Computed values

amorphous SiO2 with 4.1 OH per nm², reaction [CH3O3S]* + Ru(tmm)(CO)3 → [CH3O3S]Ru(tmm)(CO)2* + CO (Ru(tmm)(CO)3 = tricarbonyl(trimethylenemethane)ruthenium) at a full inhibitor layer of methanesulfonic acid (bound by MeSO3H + OH* → CH3SO3* + H2O; 3.4 per nm²), less one molecule per cell,, 1.45 nm² cell, gas at 10 Pa by transition-state theory on HSE06-D3(BJ)//r2SCAN+rVV10 (remark: not checked against measurements; an unconfirmed saddle; one patch of a glass that a learned potential made; the slab has a lower form; with estimated vibrations) -> log10(r_net / s⁻¹) per site at 150 °C, competing reactions neglected -16.0, log10(r_net / s⁻¹) per site at 250 °C, competing reactions neglected -13.2, log10(r_net / s⁻¹) per site at 350 °C, competing reactions neglected -11.4
W(110) (clean surface), reaction Mo(CO)6 → Mo(CO)6* (between the inhibitors) at a full inhibitor layer of ethanol (bound by EtOH → C2H5O* + ½ H2; 6.7 per nm²), 1.48 nm² cell, gas at 10 Pa by transition-state theory on r2SCAN+rVV10 (remark: not checked against measurements; from a constrained structure, not a true saddle; the inhibitors move aside, over an unknown barrier; the top may be a constrained point on the way into the layer; with estimated vibrations) -> log10(r_net / s⁻¹) per site at 150 °C, competing reactions neglected -27.4, log10(r_net / s⁻¹) per site at 250 °C, competing reactions neglected -22.6, log10(r_net / s⁻¹) per site at 350 °C, competing reactions neglected -19.3